Simulation summary

NaYZn2Te4 [P-3m1] / HSE / HSE06 Fermi surface complexity factor for electrons: 3.9 / HSE06 electron effective mass along the lightest direction: 0.35 m₀ / maximum eigenvalue of the electron effective mass tensor at the HSE06 level: 0.82 m₀ / smallest HSE06-calculated vertical energy difference between the electron band and the next band near the CB edge: 0.85 eV / assured electron Fermi-surface complexity factor Nv*K* at the HSE06 level: 3.9 / assured HSE06 electron DOS effective mass: 1.08 m₀
monoclinic Te₂O₅ [C2/c] / r²SCAN+rVV10 / K0: 66 GPa